Calculated properties

When SiF3-Ge(SiH3)3 dissolved in water (pre-attack state, target bond denoted by the dash) is calculated with B3LYP-D4/C-PCM, the Si–Ge_LG distance (LG: leaving group) is 2.363 Å.

When a nearest-neighbor Zn_Si–Te_Si pair in Si (charge +1, spin 1/2, about Cs symmetry, nucleus: Si with 4 Si at 2.35 to 2.36 Å, 3.78 Å from the atom with the most spin, mean of 2 alike) is calculated with HSE (remark: probably depends on the cell's size; the isotropic part lacks core polarization), the smallest-magnitude principal value of the ²⁹Si hyperfine tensor is -0.82 MHz, the intermediate-magnitude principal value of the ²⁹Si hyperfine tensor is -0.87 MHz and the ²⁹Si principal hyperfine coupling constant of largest magnitude is -7.98 MHz.

When the reaction Rh(acac)(cod)* → Rh(acac)* + cod* on Rh(111) precovered with 23.5 B per nm² (1.57 nm² cell, acac: acetylacetonate, cod: 1,5-cyclooctadiene) is calculated with harmonic transition-state theory on RPBE//rev-vdW-DF2 (remark: the layer has a lower arrangement that the search missed; the barrier may be far too high, as the path may not begin at the reactant's lowest pose; the surface itself rearranges; the layer rearranges into a higher form than its reference, and a lower one may exist; the search may have missed a lower arrangement of the layer; the path may rise further; only an estimate, as no saddle converged; may be too fast, as any rise to the separated fragments isn't counted), the log10 of the reactive sticking coefficient at 300 °C is -9.4.

When the reaction AsH3(g) → AsH2* + H* (dissociative adsorption) at the two atoms of one dimer (bare As and bare As) on clean c(4×4)β-reconstructed AlAs(001) surface (middle dimer in the block, 1.28 nm² in-plane cell) is calculated with transition-state theory on rev-vdW-DF2//r²SCAN+rVV10 (remark: r2SCAN+rVV10 missed its lab check on barriers), the log10 of the reaction rate per free site (s⁻¹) from the gas phase at 1 Torr and 400 °C is -6.5, the log10 of the reaction rate per free site (s⁻¹) from the gas phase at 1 Torr and 550 °C is -4.6, the log10 of the reaction rate per free site (s⁻¹) from the gas phase at 1 Torr and 700 °C is -3.3, the base-10 log of the elementary-step rate constant, in s⁻¹, from the adsorbed initial state at 400 °C is 1.3 and the base-10 log of the elementary-step rate constant, in s⁻¹, from the adsorbed initial state at 550 °C is 3.3.

When Mg on Hf's site next to a vacancy of O in HfZrO4 in Pc (on the O site with 2 Hf + 1 Zr neighbours at a mean 2.11 Å, net spin 0 μB at charge 0 and 1 μB at charge -1) is calculated with DD-r²SCAN (remark: the host also self-traps holes; such values missed their lab check), the vertical PL energy, valence band hole captured by the defect at q = -1 is 3.59 eV and the vertical absorption energy for exciting a valence band electron to the defect at charge 0 is 5.89 eV.

When InAlP2 (P-4m2) with Mg on 6.25% of the In sites (6.8×10²⁰ cm⁻³) (ordered alloy, periodic array of neutral dopants, at the undoped r2SCAN lattice) is calculated with r²SCAN (remark: the same calculation in HSE06 missed its lab check), the spin-orbit-induced change in the Drude effective mass of the dopant-free host with the same number of holes in rigid bands is 3 %.

We ran r²SCAN+rVV10 on an F atom (bonded to W; F-W 1.80 Å; one of 3 alike) of intact adsorbed WF6 on AlN(0001) with 0.75 F per top-layer Al atom (1.00 nm⁻² coverage) (remark: the slab has an unscreened polarization field; a bond of the surface opens) and found that its vertical offset Δz from the highest non-H atom of the pre-adsorption surface is 1.8 Å.

We ran transition-state theory on HSE06-D3(BJ)//r²SCAN+rVV10 with a ωB97M-V cluster correction on the reaction Ge-O-H* + SiCl4 → Ge-O-SiCl3* + HCl (next cycle's ligand exchange; following O-H* + GeCl4 → O-GeCl3* + HCl and then O-GeCl3* + H2O → O-GeCl2(OH)* + HCl and then O-GeCl2(OH)* + H2O → O-GeCl(OH)2* + HCl and then O-GeCl(OH)2* + H2O → O-Ge(OH)3* + HCl; the grafted Ge is bonded to one O of the surface) on α-cristobalite SiO2(101) with 4.9 single silanols per nm² (1.63 nm² cell) (remark: r2SCAN+rVV10 missed its lab check on barriers; a lower path may exist) and found that its base-10 log of the elementary-step rate constant, in s⁻¹, from the adsorbed initial state at 300 °C is 5.1 and its base-10 log of the elementary-step rate constant, in s⁻¹, from the adsorbed initial state at 400 °C is 6.1.

When C on Si's site next to interstitial C in 4H-SiC in P63mc (4H polytype, charge +1, spin 1/2, on the quasi-cubic site of Si, about Cs symmetry, nucleus: C with 1 C at 1.47 Å and 3 Si at 1.90 to 2.02 Å, 2.34 Å from the atom with the most spin) is calculated with DD-PBE0 on HSE06 geometries, the ¹³C isotropic hyperfine parameter a_iso is 51.1 MHz, the b(¹³C) (where A∥ = a + 2b) is 3.99 MHz and the site spin magnetisation (Voronoi-cell integration) is 0.042 electrons.

When gaseous Co(acac)(CO) (name: (acetylacetonato)(carbonyl)cobalt) is calculated with PBE0-D3(BJ)//ωB97X-D3(BJ) (remark: not checked against measurements), the vertical IP is 7.61 eV, the adiabatic ionization energy (AIE) is 7.03 eV and the vertical photodetachment energy of the anion is 1.07 eV.

We ran RPBE on PBEsol geometries on Pd-site Rh impurity at the edge dislocation (b = 1/2⟨110⟩) in Pd in Fm-3m (1/2⟨110⟩(111) slip system, dislocation line along ⟨112⟩, one defect every 9.5 Å along the dislocation) (remark: the same calculation in r2SCAN missed its lab check in other metals) and found that its defect–dislocation interaction energy, with attraction counted as positive is 0.04 eV.

When SiH3N(CH3)2* → N(CH3)2* + SiH3* over NiSi(111) terminated by Ni and Si, cyclopentadienyl precoverage 1.9 nm⁻² (supercell area of 1.54 nm²) is calculated with RPBE//rev-vdW-DF2 (remark: a lower path, on which other bonds change too, may exist; any barrier to entering the layer is left out), the Ea,app (from the gas-phase reactant) is 1.04 eV.

We ran DD-r²SCAN on a nearest-neighbor v_O–Ga_Al pair in θ-Al2O3 in C2/m (global-minimum configuration found for each charge state) (remark: not checked against measurements) and found that its relaxation volume of the defect with charge -2, electron chemical potential at the VBM is 9.1 Å3, its relaxation volume in charge state -2 with the Fermi level at the conduction band minimum is -5.4 Å3, its slope of defect formation energy vs. (001) biaxial tensile strain, charge state -2, Fermi level at VBM is -137 meV/% and its strain sensitivity of the charged-state formation energy at the VBM, q = -2, uniaxial tensile stress along [100], signed per unit tensile strain is -36 meV/%.

When one impact of a neutral 15 eV Ar atom on bare (10-10)-oriented GaN surface (incident along the normal, aimed at a point 0.1 Å from the middle of the widest gap between the top atoms, on a line that passes 1.64 Å from N at the top and 1.73 Å from Ga 0.3 Å below the top, slab at 0 K) is calculated with r²SCAN molecular dynamics (remark: not checked against measurements; one trajectory, not a mean), the final translational energy E_f of scattered Ar is 4.20 eV, the retained energy fraction of reflected Ar is 28.0 %, the exit angle of the scattered Ar from the surface normal is 5 ° and the change in flight direction of the Ar projectile on reflection is 175 °.

When layered hexagonal phase of ZnO with a cadmium cation fraction of 25%, constrained to stay flat (Zn36Cd12O48 SQS supercell, one configuration, coherent with wurtzite (0001) at +2% biaxial strain) is calculated with r²SCAN+rVV10, the volume per cation is 23.75 Å3, the ratio of the c to the a lattice parameter is 1.413 and the mean biaxial stress (tension positive) is -10.6 GPa.

When the cleavage of the Si–N bond of the silicon nitride cluster model Si(OH)3-NH2 by HF in aqueous solution (associative pathway, 4 additional explicit waters, etchant concentration 1 mol/L) is calculated with DLPNO-CCSD(T)/CBS//B3LYP-D4 plus ωB97M-V/SMD solvation (remark: this method missed its lab check; the change with temperature is unreliable; ωB97M-V's Si-N barriers are far below those from measured etch rates), the per-bond log10 TST rate (rate in s⁻¹) for 1 M etchant at T = 80 °C is 9.0.

We ran optB88-vdW//rev-vdW-DF2 on the SiCl3–Cl bond-breaking step SiCl4* → SiCl3* + Cl* on Ni-terminated δ-Ni2Si(100) (b < a < c) with 13.4 Si nm⁻² preadsorbed (supercell area of 1.05 nm²) (remark: not checked against measurements; the surface itself rearranges) and found that its ΔrE for separately adsorbed species is -1.43 eV.

When heavily Te-doped In2O3 (Ia-3) with 3.12% substitution on the In sublattice (9.5×10²⁰ cm⁻³) (dopants: neutral and periodic, site neighbors: 6 O, lattice: undoped r2SCAN, site symmetry: 3, SOC: off) is calculated with HSE06 on r²SCAN geometries (remark: not checked against measurements; another form is close in energy, and other methods may prefer it), the computed band center of the Te s-derived in-gap state above the valence band edge is 1.20 eV, the computed lower edge of the Te s gap level relative to the VBM is 1.18 eV, the computed maximum energy of the Te s-like band in the gap above the valence band edge is 1.20 eV, the filling of the Te s level in the gap is 100 % and the Te site projection of the Te s impurity level in the gap is 25 %.

When Te on P's site next to a vacancy of Ga in zinc-blende GaP in F-43m (charge -1, spin 1/2, about Cs symmetry, nucleus: Ga with 4 P at 2.35 to 2.38 Å, 2.35 Å from the atom with the most spin, mean of 2 alike) is calculated with PBEsol on HSE06 geometries (remark: the isotropic part lacks core polarization), the ⁶⁹Ga isotropic hyperfine coupling is -28.2 MHz and the axial hyperfine coupling constant b of ⁶⁹Ga (with A∥ = a + 2b) is 2.70 MHz.

When gaseous Pd(allyl)H (name: (allyl)hydridopalladium) is calculated with G0W0@ωB97X-D3(BJ)//ωB97X-D3(BJ) (remark: not checked against measurements), the binding energy of occupied level 1, counted from the highest, with levels of like energy grouped is 8.3 eV, the binding energy of occupied level 2, counted from the highest, with levels of like energy grouped is 9.2 eV, the binding energy of occupied level 3, counted from the highest, with levels of like energy grouped is 9.6 eV, the binding energy of occupied level 4, counted from the highest, with levels of like energy grouped is 10.3 eV, the binding energy of occupied level 5, counted from the highest, with levels of like energy grouped is 11.5 eV and the binding energy of occupied level 6, counted from the highest, with levels of like energy grouped is 12.3 eV.

When an O atom (bonded to 2 Ga; 3.26 Å from the defect) at an O vacancy (charge +2; the missing O was bonded to 2 In and 1 Ga; nearest metals In at 2.2 Å, Ga at 2.8 Å, In at 3.0 Å, Zn at 3.2 Å and Ga at 3.3 Å) in amorphous In-Ga-Zn oxide (In:Ga:Zn = 1:3:2) is calculated with r²SCAN (remark: such values missed their lab check; a learned potential made the glass), the ¹⁷O NMR quadrupolar coupling parameter C_Q is -5.19 MHz and the EFG tensor asymmetry is 0.79.

We ran HSE on Se_N at an interfacial N dangling bond with Al2Ga back-bonds in SiO2 on the polar faces of Al0.25Ga0.75N (1.0 Å deep in Al0.25Ga0.75N, interface 2, N-face (000-1) Al0.25Ga0.75N/SiO2) (remark: one site in one model; not checked against measurements) and found that its passivation reaction energy (negative if exothermic) exchanging atoms with trigonal Se and N2 molecules (Fermi level at mid-gap of Al0.25Ga0.75N) is -0.25 eV.

When the Si PKA in Si3N4 (β-Si3N4 type, site 4-fold coordinated by N, 182-atom simulation cell at 0 K, initial velocity tilted ≈3° from [0001] and 31° from head-on with a bonded atom, Si lying 2.9 Å along the initial line of flight and 0.1 Å off it) is calculated with r²SCAN molecular dynamics (remark: not checked against measurements; there may be one vacancy fewer), the displacement threshold energy Ed for creating a Frenkel pair of any atom is 102 eV.

When the abstraction saddle point of the gas-phase reaction Ta(CH3O)5 + NH2 → Ta(CH3O)4(HCHO) + NH3 (on the doublet potential energy surface) is calculated with ωB97X-D3(BJ), the distance between the C and H atoms of the bond being broken is 1.20 Å, the Mayer bond index of the breaking C···H bond is 0.72, the forming N–H bond length is 1.57 Å and the Mayer bond order of the incipient N···H bond is 0.25.

When a nearest-neighbor Y_Ca–O_F pair in CaF2 in Fm-3m (charge 0, C3v symmetry, local vibrational mode: the 2nd highest of 2, 2-fold degenerate) is calculated with r²SCAN (remark: may lie within the host's longitudinal optical band), the KE(F)/KE(mode) for F at 2.85 Å from defect O (lower ratio of 2 such atoms) is 0.02, the fractional contribution to the mode kinetic energy from a Ca neighbour 2.30 Å away from the O of the defect is 0.02 and the mode kinetic energy fraction on F at 2.75 Å from the defect O atom (3rd highest value among 3 such neighbors) is 0.02.

When the reaction Ru(hfac)2(CO)2* → Ru(hfac)2(CO)* + CO* on Ru(0001) precovered with 23.9 B per nm² (1.59 nm² cell, hfac: hexafluoroacetylacetonate) is calculated with rev-vdW-DF2 (remark: this method missed its lab check on clean surfaces' barriers; the barrier may be too high, as the path starts above the reactants' lowest state; the search may have missed a lower arrangement of the layer), the forward barrier Ea,fwd, referenced to the adsorbed reactant is 1.53 eV, the Ea,app (from the gas-phase reactant) is 0.33 eV and the transition-state destabilisation relative to the clean surface, both energies referenced to the gas (positive = less stable) is 3.35 eV.

We ran ωB97M-V//ωB97X-D3(BJ) on the gas-phase reaction of Pt(CH3)2(CO)2 with H2O giving the oxidative-addition product PtH(CH3)2(OH)(CO)2 (remark: this method missed its lab check on transition metals' reaction enthalpies; the path may end in a higher isomer of the product) and found that its enthalpy of reaction at 298 K is 134.0 kJ/mol, its ΔG_rxn (100 °C, 1 bar) is 187.7 kJ/mol, its ΔG_rxn (200 °C, 1 bar) is 202.3 kJ/mol, its ΔG_rxn (300 °C, 1 bar) is 216.8 kJ/mol and its ΔG_rxn (400 °C, 1 bar) is 231.1 kJ/mol.

When interstitial N in monoclinic ZrO2 in P21/c (net spin 1 μB at charge +2 and 0 μB at charge +1) is calculated with HSE, the total mass-weighted distortion ΔQ (+2/+1) is 3.01 amu^½ Å and the largest atom displacement on changing charge state, +2/+1 is 0.44 Å.

When F on O's site in amorphous Ga-Zn oxide (Ga:Zn = 2:1) is calculated with HSE06 (relaxed in HSE06) (remark: a learned potential made the glass; not checked against measurements; a lower hop is often missed; one hop doesn't show how mobile it is), the standard deviation over sites of the lowest single-hop barrier for F migration, charge +1 is 0.36 eV.

We ran RPBE at r²SCAN's lattice on a nearest-neighbor Fe_Ga–Be_Ga pair in β-Ga2O3 in C2/m (defect charge +1, Ga_4c and Ga_6c sites, C1 point symmetry) and found that its mean separation of the defect's beryllium atom from 3 neighbouring oxygen atoms is 1.587 Å.

When the aqueous cleavage of the Si-O bond of Si(OCH3)2(CH2OC(O)(CH2CH2CH3))-OCH3 by acid hydrolysis with H3O⁺ (3 further explicit waters, etchant at 1 mol/L, associative path) is calculated with ωB97M-V/SMD//B3LYP-D4 (remark: this method missed its lab check; probably too high, as the hydronium must stay beside the bond), the G_rel of the product complex (25 °C, reference: infinitely separated reactants) is 21.1 kJ/mol.

When the reaction AlH(EtCp)* → Al(EtCp)* + H* on Al/Ir-terminated IrAl(110) is calculated with harmonic transition-state theory on rev-vdW-DF2 (remark: this method missed its lab check on barriers; an adsorbate's ring lies on the surface, and has nearly left its metal; DFT didn't follow the whole path), the log10 k_fwd (s⁻¹) at 200 °C is 6.2, the log10 k_fwd (s⁻¹) at 300 °C is 7.3 and the log10 k_fwd (s⁻¹) at 400 °C is 8.2.